Computed values

| compound | case | theory | remark | E_m (∥ [1-10]) [eV] | ΔE_f + ΔE_m for diffusive transport along [1-10], stoichiometric crystal at 300 °C [eV] | barrier height for diffusion in the [1-10] direction (lowest metastable state on the path taken as zero) [eV] | migration barrier perpendicular to [1-10] [eV] | sum of formation and migration energies for diffusion across [1-10], stoichiometric composition at 300 °C [eV] | barrier height for diffusion across [1-10] (lowest metastable state on the path taken as zero) [eV] |
|---|---|---|---|---|---|---|---|---|---|
| Cu atom adsorbed on Al-terminated CuAl(11-1) (C2/m phase) | top atoms shifted to the lowest form found in the cut's own cell, cell with β = 125° | RPBE | the same calculation in r2SCAN missed its lab check on pure metals' adatoms; its lowest form is Cu on Al's site plus Al adatom; a lower form of the defect may exist; this form of the face wouldn't be stable in equilibrium; the path runs obliquely to this direction | 0.49 | 0.94 | 0.44 | 0.49 | 0.94 | 0.44 |